Simulation summary

r²SCAN+D3(BJ) run on HfPtS2Se2 (space group P3m1), neutral S-on-Se antisite (next to 3 Pt), 24-atom cell finished: mean radial shift ⟨Δr⟩ of the defect's first neighbours (negative if inward) = -0.025 Å, maximum displacement of a host atom from its unrelaxed position = 0.065 Å
SevenNet-0 (machine-learned potential) run on zinc cadmium tin oxide ZnCdSn2O6 (space group R3) finished: bulk modulus B0 = 161 GPa
r2SCAN run on CuSbS(010) (space group Pnma), 5.9 Å slab finished: surface energy γ = 0.39 J/m2
HSE06 run on barium azide(010) (space group P21/m), 10.8 Å slab finished: surface energy γ = 0.28 J/m2
SG4 run on MgHg4STe4(100) (space group I-4m2), 6.8 Å slab finished: E_vac − E_VBM = 4.94 eV
HSE06 run on intermetallic Ir3Zn7 (space group P-1), Ni-for-Zn substitution (Ni_Zn) (site 4 of 4), 1 in every 21 substituted finished: average DOS within approximately ±0.4 eV of the Fermi level = 0.219 states/eV per atom
MACE-MPA-0 (machine-learned potential) run on Li2CdSiS3Te (space group Cm) finished: volume = 23.3 A^3/atom
HISS run on intermetallic EuIrSn2(010) (space group Cmcm), 11.0 Å slab finished: work function φ = 2.97 eV
HSE06 run on calcium titanium tin oxide Ca2Ti2SnO8 (space group C2/m), (100) face, 10.4 Å slab finished: mean nearest-neighbor separation = 1.997 Å, film thickness (nucleus to nucleus) = 9.143 Å, min. internuclear distance = 1.904 Å
MACE-MPA-0 (machine-learned potential) run on Hf2ZrTiN4 (space group C2/m) finished: Voigt–Reuss–Hill shear modulus = 134.0 GPa, Hill-averaged Young's modulus = 343.3 GPa, Voigt-Reuss-Hill Poisson ratio ν_VRH = 0.281, longitudinal wave velocity of the polycrystalline aggregate = 6.609 km/s, vt (polycrystal) = 3.647 km/s, θD from elastic constants = 538.0 K
LDA run on platinum palladium phosphide PtPd3P (space group C2/m), Ir-for-Pt substitution (Ir_Pt), 1 in every 6 substituted (remark: doubtful: it includes the strain energy of another functional's geometry) finished: substitution energy E_sub = 0.67 eV
r²SCAN+D3(BJ) run on SbGaTe3 (space group P21/m), two-dimensional crystal, 1 ML finished: CBM depth below vacuum = 4.50 eV